First-principles data

compound	theory	remark	intrinsic activation energy of the surface step, from the adsorbed reactant [eV]
*CHOH → *COH + *H over Ru(10$\bar{1}$1)	optB88-vdW//rev-vdW-DF2	the same calculation in rev-vdW-DF2 missed its lab check	0.13
reaction Mo(C2H4)Cp2Cl* → MoCp2Cl* + C2H4* on Mo(110)	RPBE//rev-vdW-DF2	-	0.45